PBEsol+SOC run on Pt5Zn3 (Cmmm) finished: mean density of states in a window of roughly ±0.2 eV centred on E_F = 0.552 states/eV per atom
DFT-LDA run on C16H4F6As2S2 (P-1, no. 2) (remark: doubtful: it includes the strain energy of another functional's geometry) finished: ΔE_f = -0.26 eV/atom
rev-vdW-DF2 run on O2ClF (Cc, no. 9) (remark: doubtful) finished: hole effective mass (harmonic mean over directions) = 4.316 mₑ
PET-MAD-S 1.6 (machine-learned potential) run on Ag2CuSbS4 (I-42m, no. 121) finished: volume = 22.4 Å3/atom
r2SCAN0 run on ZrTi3S8 (R-3m, no. 166) finished: calculated bandgap = 1.63 eV
r2SCAN meta-GGA run on Ta3Rh5 (Cmmm, no. 65), under biaxial strain of +2.4% in the (010) plane finished: calculated bandgap = 0.00 eV
DFT (PBEsol) run on MgSc2Fe (P4/mmm, no. 123), under biaxial strain of +1% in the (001) plane finished: lowest ω_opt(Γ) (< 0 if imaginary) = 124.5 cm-1
r2SCAN meta-GGA run on Pb3CdS2Se2 (R3m), -2.25% biaxial strain in the (11-20) plane, other dimensions held finished: hole effective mass (harmonic mean over directions) = 0.282 mₑ, energy difference ΔE with respect to the unstrained lattice = 12.31 meV per atom, half-trace of the in-plane stress tensor (compression negative) = -3.380 GPa
HSE06 hybrid DFT run on Cd6Rh2Pt (P-3m1, no. 164) finished: mean density of states in a window of roughly ±0.2 eV centred on E_F = 0.266 states/eV per atom
GFN1-xTB (tight binding) run on Ga4NP2As (Cm, no. 8), [001] axis strained uniaxially by +3% finished: energy difference ΔE with respect to the unstrained lattice = 5.521 meV per atom, applied uniaxial stress (σ > 0 for tension) = 2.912 GPa
WC run on Ti2Ir2Co2ZnAl (P-4m2, no. 115) finished: mean density of states in a window of roughly ±0.2 eV centred on E_F = 0.396 states/eV per atom, degree of spin polarisation around E_F = 79.73 %, maximum site-projected spin moment = 0.595 Bohr magnetons
PET-MAD-S 1.6 (machine-learned potential) run on Zr6ZnBi2 (P-62m) finished: B_0 = 99 GPa
TPSS run on α-B2O3 (P3_121, no. 152), P31 before optimization (remark: doubtful: it includes the strain energy of another functional's geometry) finished: relative total energy (P3121 phase taken as zero) = -0.03 meV per atom
MACE-MPA-0+D3(BJ) (machine-learned potential) run on CuSiAsS (R3m, no. 160) finished: B_0 = 86 GPa
HSE12s run on Al2TaC2 (C2/m), C2/m order finished: calculated bandgap = 0.00 eV
HSE06 hybrid DFT run on Sr2AsBr (R-3m, no. 166), fixed Sr2AsCl cell finished: Debye temperature Θ_D from the average sound velocity = 232.5 K
DFT (PBEsol) run on SnIn2GeP4 (Fmm2) finished: mean density of states in a window of roughly ±0.2 eV centred on E_F = 0.114 states/eV per atom
DFT (PBEsol) run on NiGaSe2 (Fdd2, no. 43) finished: volume = 20.6 Å3/atom
r2SCAN meta-GGA run on Co3Zn2B2 (Cmmm, no. 65), spin-polarized, FM finished: net magnetic moment μ = 0.43 μB per atom
r2SCAN meta-GGA run on MgPdGa (I4mm, no. 107) finished: B_0 = 95 GPa
r2SCAN meta-GGA run on Bi5GeS5 (C2/m, no. 12) finished: mean density of states in a window of roughly ±0.4 eV centred on E_F = 0.370 states/eV per atom
DFT (PBEsol) run on LiGe2P3 (Cm, no. 8) (remark: doubtful: it relaxed to a cell whose proportions differ from the given one's by over 8%) finished: mean density of states in a window of roughly ±0.4 eV centred on E_F = 0.186 states/eV per atom, relative energy vs. Imm2 ordering = 66.16 meV per atom
CHGNet 0.3.0 (machine-learned potential) run on Ag2GeTe3 (Cmc2_1, no. 36), under biaxial strain of -1.5% in the (100) plane (remark: doubtful: it relaxed to a cell whose proportions differ from the given one's by over 8%) finished: energy difference ΔE with respect to the unstrained lattice = 0.638 meV per atom, half-trace of the in-plane stress tensor (compression negative) = -0.190 GPa
MS2 run on CoAl5 (P4/mmm), on the lattice of AgAl5 finished: mean density of states in a window of roughly ±0.2 eV centred on E_F = 0.428 states/eV per atom